Calculated properties

r²SCAN run on interstitial C near the SiO2/4H-SiC interfaces on both polar faces, a-SiO2/4H-SiC(000-1) C-face, interface 2, 2.2 Å into the a-SiO2, q = +2: 2 O + 1 Si neighbours, q = -2: 1 O + 2 Si neighbours (remark: one site in one model; shallow levels aren't counted; includes a wider rearrangement of the stack) finished: lowest-formation-energy charge state with the Fermi level at the valence band edge of 4H-SiC = 2 e, stable charge state for EF at the 4H-SiC conduction band minimum = -1 e